Crystal	Symmetry	System	experimental value	Method	Remark	Result
GaAg5Zr	P4/mmm, tetragonal	-	-	HSE	-	density of states within about 0.2 eV of the Fermi level 0.589 states/eV per atom
RuNbGe	P-6m2, hexagonal	-	-	rMS-RPBEl	-	density of states within about 0.2 eV of the Fermi level 0.476 states/eV per atom; mean Fermi velocity 5.918 10⁵ m/s
Ag2Pd3Mg	P-3m1, trigonal	-	-	PBEsol+SOC	-	density of states within about 0.2 eV of the Fermi level 0.212 states/eV per atom
PtTe	R-3m, rhombohedral	+1.6% biaxial strain in the (0001) plane	-	r2SCAN+rVV10	-	density of states within about 0.2 eV of the Fermi level 0.451 states/eV per atom; mean Fermi velocity 8.215 10⁵ m/s
CuRh2Zr	Fm-3m, cubic	on the lattice of NbRh2Cu	-	r2SCAN+D3(BJ)	-	density of states within about 0.2 eV of the Fermi level 0.822 states/eV per atom; mean Fermi velocity 2.886 10⁵ m/s
LiMgCa	I4mm, tetragonal	-	-	r²SCAN	-	density of states within about 0.2 eV of the Fermi level 0.616 states/eV per atom; mean Fermi velocity 5.267 10⁵ m/s; Drude plasma energy (mean over directions) 4.950 eV; Drude plasma energy (in the basal plane) 5.002 eV; Drude plasma energy (along c) 4.844 eV; resistivity times mean free path, ρλ (mean over directions) 13.30 10⁻¹⁶ Ω m²
RuZr2Si2	Immm, orthorhombic	-0.5% uniaxial strain along [001]	-	r2SCAN+SOC	-	density of states within about 0.2 eV of the Fermi level 0.517 states/eV per atom; energy relative to the unstrained cell 0.373 meV/atom; uniaxial stress, positive in tension -1.454 GPa
TiNi2Si2	I4/mmm	-	-	OFR2	-	density of states within about 0.2 eV of the Fermi level 0.756 states/eV per atom
Ti2B	R3m	-	-	HSE	-	density of states within about 0.2 eV of the Fermi level 0.461 states/eV per atom
Hf2TaZr	Fm-3m, cubic	-	-	SCAN+rVV10	-	density of states within about 0.2 eV of the Fermi level 1.746 states/eV per atom; mean Fermi velocity 3.771 10⁵ m/s
VPd3	Pm-3m	+2.4% biaxial strain in the (111) plane	-	WC	not the ground state	density of states within about 0.2 eV of the Fermi level 1.246 states/eV per atom; mean Fermi velocity 2.107 10⁵ m/s; spin polarisation near the Fermi level 87.08 %; largest spin moment on one atom 1.393 μB
PbSnSi	Imm2, orthorhombic	on the lattice of SnGeSi	-	OFR2	-	density of states within about 0.2 eV of the Fermi level 0.162 states/eV per atom
Y4AsP2Se	P2/m, monoclinic	-	-	WC	-	density of states within about 0.2 eV of the Fermi level 0.219 states/eV per atom
ZnCuBa2	R3m, rhombohedral	at 1.5 GPa	-	r²SCAN	-	density of states within about 0.2 eV of the Fermi level 0.863 states/eV per atom; mean Fermi velocity 3.824 10⁵ m/s
BiIn2Te	R-3m, rhombohedral	-	-	GGA-PBEsol	-	density of states within about 0.2 eV of the Fermi level 0.390 states/eV per atom; mean Fermi velocity 9.654 10⁵ m/s; shear modulus (Hill average) 20.20 GPa; Young's modulus (Hill average) 53.34 GPa; elastic constant C11 74.46 GPa; elastic constant C12 33.01 GPa
PtTa3N	Pm-3m, cubic	-	-	BEEF-vdW	-	density of states within about 0.2 eV of the Fermi level 0.736 states/eV per atom; shear modulus (Hill average) 90.48 GPa; Young's modulus (Hill average) 242.5 GPa; elastic constant C11 380.2 GPa; elastic constant C12 189.2 GPa; elastic constant C44 87.27 GPa
SrNi2Cd	R-3m	-	-	LDA	-	density of states within about 0.2 eV of the Fermi level 0.537 states/eV per atom
RuNb3	Immm, orthorhombic	-	-	r²SCAN	-	density of states within about 0.2 eV of the Fermi level 0.578 states/eV per atom; mean Fermi velocity 5.386 10⁵ m/s; Drude plasma energy (mean over directions) 5.960 eV; resistivity times mean free path, ρλ (mean over directions) 9.726 10⁻¹⁶ Ω m²
Cr2AlB	P63/mmc	+1.6% uniaxial strain along [11-20]	-	GGA-PBEsol	-	density of states within about 0.2 eV of the Fermi level 0.874 states/eV per atom; energy relative to the unstrained cell 2.132 meV/atom; uniaxial stress, positive in tension 3.915 GPa
Sc6Ga2O	Fm-3m	-	-	HSEsol	doubtful: the average over energy may be far from the value at the Fermi level itself, and can even change the other way	density of states within about 0.2 eV of the Fermi level 0.747 states/eV per atom
Ta2Al	P-62m	-	-	HSE	-	density of states within about 0.2 eV of the Fermi level 0.785 states/eV per atom
Mn2NbHf	P4/mmm, tetragonal	-	-	BEEF-vdW	-	density of states within about 0.2 eV of the Fermi level 0.758 states/eV per atom; mean Fermi velocity 3.748 10⁵ m/s; spin polarisation near the Fermi level -30.86 %; shear modulus (Hill average) 81.18 GPa; Young's modulus (Hill average) 212.8 GPa; elastic constant C11 358.9 GPa
LaNiRuSi2	I-4m2	-	-	BLYP	-	density of states within about 0.2 eV of the Fermi level 0.582 states/eV per atom
BaScAl	P4/nmm	-	-	HSE	-	density of states within about 0.2 eV of the Fermi level 0.323 states/eV per atom; shear modulus (Hill average) 19.37 GPa; Young's modulus (Hill average) 48.10 GPa; elastic constant C11 70.91 GPa; elastic constant C12 5.46 GPa; elastic constant C13 21.47 GPa
TiNbAl	P63/mmc	-	-	LDA	-	density of states within about 0.2 eV of the Fermi level 0.459 states/eV per atom
cubic rhenium trioxide	-	at 3 GPa	-	HSEsol	-	density of states within about 0.2 eV of the Fermi level 0.174 states/eV per atom; mean Fermi velocity 10.81 10⁵ m/s
TiZrC	C2/m, monoclinic	-	-	r2SCAN+SOC	-	density of states within about 0.2 eV of the Fermi level 0.638 states/eV per atom
CuNiSr2Sb2	P-6m2, hexagonal	+2.4% biaxial strain in the (0001) plane	-	r²SCAN	-	density of states within about 0.2 eV of the Fermi level 0.681 states/eV per atom; energy relative to the unstrained cell 13.71 meV/atom; mean in-plane stress, positive in tension 3.289 GPa
Co2MnGe	Fm-3m, cubic	+1.6% uniaxial strain along [111]	unstrained Co2MnGe (Fm-3m): ordered moment 3.61 μB (for Mn, spin moment, neutron scattering)	HSE	-	density of states within about 0.2 eV of the Fermi level 0.509 states/eV per atom; spin polarisation near the Fermi level -36.51 %; largest spin moment on one atom 3.688 μB; energy relative to the unstrained cell 1.898 meV/atom; uniaxial stress, positive in tension 2.918 GPa
AlCuNiZr	F-43m, cubic	+0.75% biaxial strain in the (001) plane	-	TPSS	-	density of states within about 0.2 eV of the Fermi level 0.443 states/eV per atom; mean Fermi velocity 3.694 10⁵ m/s; energy relative to the unstrained cell 0.588 meV/atom; mean in-plane stress, positive in tension 1.250 GPa
Zn2AgAu2Sr	P-3m1, trigonal	-	-	r²SCAN	-	density of states within about 0.2 eV of the Fermi level 0.343 states/eV per atom; Drude plasma energy (mean over directions) 5.564 eV; Drude plasma energy (in the basal plane) 6.300 eV; Drude plasma energy (along c) 3.671 eV; resistivity times mean free path, ρλ (mean over directions) 14.13 10⁻¹⁶ Ω m²; resistivity times mean free path, ρλ (in the basal plane) 11.43 10⁻¹⁶ Ω m²
Ga6Ba	P4/mmm, tetragonal	-	-	BLYP	-	density of states within about 0.2 eV of the Fermi level 0.401 states/eV per atom